Calculated properties

According to r2SCAN, an O atom (bonded to 1 Ga and 2 Zn; 3.95 Å from the defect) at an O vacancy (charge +2; the missing O was bonded to 2 In and 1 Ga; nearest metals In at 2.2 Å, Ga at 2.3 Å, In at 2.4 Å, In at 3.3 Å and Ga at 3.6 Å) in low-density amorphous structure of InGaZnO<sub>4</sub> at 5.53 grams per cubic centimetre (remark: not checked against measurements; a learned potential made the glass; without the cell's charged background, about 0.2 eV higher per unit of positive charge; with the core hole its sign may differ) has an initial-state O 1s core-level binding energy shift relative to the O average in the defect-free film of -0.17 eV and an initial-state chemical shift of the O 1s XPS binding energy from the same atom's defect-free value of -0.05 eV.